{"compound": "aqueous-phase hydrolysis of the In-O linkage by H3O⁺ in the InF2(H2O)-OIn(OH)2(H2O) cluster representing In2O3", "system": "3 further explicit waters, etchant at 1 mol/L, hydrolysis", "method": "ωB97M-V/SMD//B3LYP-D4", "remark": "this method missed its lab check; the metal has fewer neighbors than in many solids, so may react far more easily than its film; the metal may hold too few waters; ωB97M-V's barriers on metals are below measured ones; forms with a further bridge, which can be much lower, were left out", "gas-phase electronic energy component of the Gibbs free energy of activation at 25 °C [kJ mol⁻¹]": 73.7, "continuum solvation contribution to the Gibbs energy of activation at 25 °C [kJ mol⁻¹]": -22.6, "ΔZPE‡ at 25 °C [kJ mol⁻¹]": -1.1, "thermal enthalpy correction to ΔG‡ (excluding ZPE) at 25 °C [kJ mol⁻¹]": -3.9, "−TΔS contribution to ΔG‡ at 25 °C [kJ mol⁻¹]": 7.2}
{"compound": "aqueous Si–C hydrolysis by H2O in SiC or SiCO modeled as a Si(OH)3-CH2SiH3 cluster", "system": "3 further explicit waters, in pure water, associative path", "method": "ωB97M-V/SMD//B3LYP-D4", "remark": "this method missed its lab check", "gas-phase electronic energy component of the Gibbs free energy of activation at 25 °C [kJ mol⁻¹]": 122.7, "continuum solvation contribution to the Gibbs energy of activation at 25 °C [kJ mol⁻¹]": 8.1, "ΔZPE‡ at 25 °C [kJ mol⁻¹]": 4.6, "thermal enthalpy correction to ΔG‡ (excluding ZPE) at 25 °C [kJ mol⁻¹]": -4.1, "−TΔS contribution to ΔG‡ at 25 °C [kJ mol⁻¹]": 51.9}